Calculated properties

At the r²SCAN level, Zn3Mo in Pm-3m shows a magnetic moment per atom of 0.00 μ_B/atom. According to r2SCAN+rVV10, GaNi3P3 in Imm2 has a magnetic moment per atom of 0.00 μ_B/atom. According to revTPSS, AlFe3 in Pm-3n has a magnetic moment per atom of 1.64 μ_B/atom. In experiments on AlFe3 (Fm-3m), the saturation moment per atom is 1.3 μB. At the r2SCAN+rVV10 level, TaAuO4 in P21/c shows a magnetic moment per atom of 0.00 μ_B/atom. According to r2SCAN+rVV10, Au2ZrOSe4 in Pm has a magnetic moment per atom of 0.00 μ_B/atom. According to r²SCAN, AlMgSr2N3 in P212121 has a magnetic moment per atom of 0.00 μ_B/atom. According to r2SCAN+rVV10, Fe3TaSe5 in Pm has a magnetic moment per atom of 0.00 μ_B/atom. At the r2SCAN+rVV10 level, YZn3GaBi4 in I4mm shows a magnetic moment per atom of 0.00 μ_B/atom.